DFT results

We ran PBE on ReVHf in No. 74 and found that its cell volume per atom is 17 Å3/atom.
When Al9Cu2Ni2Ti2 in No. 156 is calculated with PBEsol, the second-order elastic constant C33 is 218.9 GPa, the second-order elastic constant C44 is 65.48 GPa, the Poisson's ratio (Voigt–Reuss–Hill average) is 0.264, the v_L (polycrystal) is 6.851 km s⁻¹, the shear sound speed (polycrystalline) is 3.882 km s⁻¹ and the Debye temperature (elastic) is 517.9 K.
When Cr3Te2O10 in No. 2 is calculated with PBE+U, the total magnetic moment per atom is 0.4 μB per atom.
We ran PBEsol on Zn2SSe in No. 160 and found that its cell parameter a is 3.887 Å, its cell length c is 19.07 Å, its calculated density is 4.828 g/cm3, its nearest-neighbor distance averaged over all atoms is 2.350 Å, its shortest S–neighbor distance in the first coordination shell is 2.317 Å and its longest S bond length in the first coordination shell is 2.355 Å.
We ran SevenNet-0 (machine-learned potential) on Zn3CdS3Se in No. 160 and found that its Hill-averaged shear modulus G_H is 23.30 GPa, its polycrystalline Young's modulus (Hill) is 62.18 GPa, its second-order elastic constant C11 is 100.4 GPa, its second-order elastic constant C12 is 48.16 GPa, its second-order elastic constant C13 is 40.51 GPa and its second-order elastic constant C33 is 103.5 GPa.
We ran PBE+U on HgMn3Cs4F12 in No. 166 and found that its maximum spin magnetic moment on a single atom is 4.650 μB.
We ran PBEsol on WC-type VN in P-6m2 and found that its ⟨v_F⟩ is 2.613 10⁵ m/s.
We ran LDA on MoTaSe2Te2 in No. 156 ((0001)-plane biaxial strain: +1.2%) and found that its cell volume per atom is 23 Å3/atom.
We ran MACE-MPA-0 (machine-learned potential) on Sc2PbSnO6 in R3 and found that its Hill-averaged shear modulus G_H is 54.88 GPa, its polycrystalline Young's modulus (Hill) is 145.4 GPa, its second-order elastic constant C11 is 237.2 GPa, its second-order elastic constant C12 is 121.0 GPa, its second-order elastic constant C13 is 89.78 GPa and its second-order elastic constant C33 is 185.6 GPa.
We ran PBE+D3(BJ) on alpha-LiH2N in I-4 (+2.25% shear strain between [001] and [110]) (remark: doubtful) and found that its orientationally averaged effective hole mass (harmonic average) is 4.149 m_e.
When NbTaP2 in No. 26 is calculated with PET-OMat-S (machine-learned potential), the cell volume per atom is 19 Å3/atom.
When CaTiO3 in R3m is calculated with HSE03, the calculated energy gap is 3.5 eV. When CaTiO3 (perovskite, Pnma) is measured, the band gap is 3.5 eV (approximate).